Within optPBE-vdW, Cu₂PtNiAl₄ in Imma (remark: doubtful: it includes the strain energy of another functional's geometry) is found to have a formation energy of -0.50 eV/atom.